We ran PBEsol ΔSCF on r2SCAN+rVV10 geometries on a surface Co atom (bonded to 9 Co, and to B and Cl of the adsorbate; 0.1 Å above the adsorbate-free surface's top heavy atom; one of 3 alike) beside the adsorbed product of the step BCl3 → BCl2* + Cl* on adsorbate-free Co (0001) facet (adsorbate coverage of 1.19 per nm²) (remark: its lab check passed, but had no case like this; the product may have lower forms; about the mean of a spin-split line) and found that its Co 2p3/2 chemical shift referenced to the substrate's own Co 2p3/2 line is -0.08 eV.